Computed values

formula	symmetry	method	elastic constant (C45) [GPa]	elastic constant (C46) [GPa]	elastic constant (C56) [GPa]
triclinic Nb4 O12 V1	P1	r²SCAN+U	0.3	-4.9	-4.6